- HfZr2Ni4Bi4 (I-42m): r²SCAN calculated least direct gap with spin-orbit coupling 0.86 eV
- (NH₄)₂SnF₆ (#164): r2SCAN+rVV10 calculated least direct gap with spin-orbit coupling 6.32 eV
- RbMgAuS₂ (#67): r2SCAN+rVV10 calculated least direct gap with spin-orbit coupling 2.24 eV
- KLiTlBr3 (P21/m): r2SCAN+rVV10 calculated least direct gap with spin-orbit coupling 3.68 eV
- Na₃TlTh₂Te₆ (#12): r2SCAN+rVV10 calculated least direct gap with spin-orbit coupling 1.10 eV
- TlPbBr₂Cl (#63): r2SCAN+rVV10 calculated least direct gap with spin-orbit coupling 2.38 eV
- TaI₂Br₂ (#71): r2SCAN+rVV10 calculated least direct gap with spin-orbit coupling 1.15 eV
- BaIn₄I₆ (#8): r2SCAN+rVV10 calculated least direct gap with spin-orbit coupling 1.65 eV